Computed values

Al₂GeMn, slab model of the (001) surface, with a thickness of about 8 Å, orientation given in the ordered crystal's own axes by BEEF-vdW (remark: doubtful) → degree of spin polarisation around E_F -55.06 %
rhombohedral Al₃CrO₈Zn₂ (R-3m, rhombohedral), neutral point defect Zn_{Al}, supercell size: 28 atoms, reference: pure elements by SCAN+rVV10 (remark: doubtful: it includes the strain energy of another functional's geometry) → ΔE_f 5.78 eV
orthorhombic BaGa₂Ge₂ (Cmcm, orthorhombic), neutral point defect V_{Ga}, supercell size: 30 atoms, reference: pure elements by DFT-PBEsol → ΔE_f 1.57 eV
rhombohedral FeGa (R-3m, rhombohedral), point defect Ru_{Fe} (site 1 of 3), site fraction 1/13 by DFT (r2SCAN) → N(E) within ~0.4 eV of E_F 0.471 states/eV per atom, degree of spin polarisation around E_F -50.53 %, maximum site-projected spin moment 2.837 Bohr magnetons
monoclinic La₂O₆W (P2₁/c, monoclinic), neutral point defect V_{O} (site 1 of 3), supercell of 36 atoms by CAM-B3LYP (remark: doubtful) → computed widest band gap in the vicinity of the Fermi level 4.510 eV
Se₈TaZr₃, neutral point defect V_{Se} (site 3 of 4) in a sheet, supercell size: 36 atoms, reference: pure elements by hybrid DFT (HSE06) (remark: doubtful: it includes the strain energy of another functional's geometry) → ΔE_f 2.44 eV
Cs2In2As2O (C2/m) by SCAN (remark: doubtful: it includes the strain energy of another functional's geometry) → E_form -0.91 eV atom⁻¹
cubic GeRu₂Si (Fm-3m, cubic), neutral point defect Ge_{Ru}, supercell of 32 atoms by DFT (r2SCAN) → mean outward NN displacement Δr around the defect 0.068 Å, greatest distance moved by any host atom 0.081 Å
trigonal AlAsSSi (P3m1, trigonal), nanosheet, 3 ML by rVV10 (remark: doubtful) → ionization potential 5.79 eV
tetragonal Cu₂GeTe₄Zn (I-42m, tetragonal) by r2SCAN+rVV10 → computed highest occupied to lowest unoccupied eigenvalue gap 0.000 eV
tetragonal Ag₂HgI₄ (I-42m, tetragonal) by r2SCAN+SOC (remark: doubtful: it includes the strain energy of another functional's geometry) → E_form -0.47 eV atom⁻¹
monoclinic C₄Ge₇Si₃ (Cm, monoclinic) by DFT (r2SCAN) → length of lattice vector a 6.041 Å, b-axis length 3.488 Å, lattice parameter c 20.94 Å
monoclinic Fe₂Ir₅Ni₂ (C2/m, monoclinic) by DFT (r2SCAN) (remark: not the ground state) → N(E) within ~0.2 eV of E_F 0.953 states/eV per atom, degree of spin polarisation around E_F -1.56 %, maximum site-projected spin moment 3.188 Bohr magnetons
Y3AuAl3Ge2 (P31m), Sr substituting for Y, 1 in 9 by PET-OMAD-S (machine-learned potential) → ΔE_sub 0.80 eV
cubic Cr₄HfNb (F-43m, cubic), point defect Co_{Cr}, site fraction 1/16 by DFT-PBEsol → N(E) within ~0.4 eV of E_F 0.957 states/eV per atom
rhombohedral Mo₆Nb (R-3, rhombohedral), (10-10) facet, t_film = 10.2 Å by hybrid DFT (HSE06) (remark: doubtful: it includes the strain energy of another functional's geometry) → surface energy 3.32 J/m^2
tetragonal B₄H₁₆LiY (P-42m, tetragonal) by GW (G₀W₀@r2SCAN) → computed widest band gap in the vicinity of the Fermi level 8.824 eV, computed highest occupied to lowest unoccupied eigenvalue gap 8.824 eV
rhombohedral InSbSeTe₂ (R-3m, rhombohedral), nanosheet, 1L nanosheet by r2SCAN+D3(BJ) → cleavage energy 0.30 J/m^2
cubic GaYb (Pm-3m, cubic) by DFT (r2SCAN) (remark: doubtful: two programs disagree under PBEsol) → N(E) within ~0.2 eV of E_F 0.405 states/eV per atom, mean carrier speed at the Fermi energy 9.095 10⁵ m/s
monoclinic SSb₂Te₂ (Pm, monoclinic), nanosheet, 2 ML by DFT (LDA) (remark: doubtful) → CBM depth below vacuum 5.05 eV
tetragonal CaSr₄Zn (P4/mmm, tetragonal), (101) facet, t_film = 11.5 Å by DFT-PBEsol → surface energy 0.58 J/m^2
orthorhombic Fe₅Ir (Cmmm, orthorhombic), (010) facet, t_film = 8.6 Å by DFT-PBEsol → magnetic moment per atom 2.32 μ_B/atom
orthorhombic BIr (Cmcm, orthorhombic), (100) facet, t_film = 4.0 Å by hybrid DFT (HSE06) → computed electronic band gap 0.00 eV
rhombohedral AlSbTeZn (R3m, rhombohedral) by DFT-PBEsol → hole effective mass (harmonic mean over directions) 0.187 m₀, isotropic shear modulus μ (Hill approximation) 26.24 GPa, Young's modulus E in the Hill approximation 67.25 GPa, elastic modulus C11 91.05 GPa, elastic modulus C12 33.90 GPa